Simulation summary

LiMgRhH6 (space group F-43m) by r²SCAN => mean reaction energy for full H₂ release 0.89 eV per molecule, total releasable H₂ content by weight 4.31 %
Cs₂H₈Ru (space group C2/c, no. 15) by r²SCAN => mean reaction energy for full H₂ release 0.73 eV per molecule, total releasable H₂ content by weight 2.15 %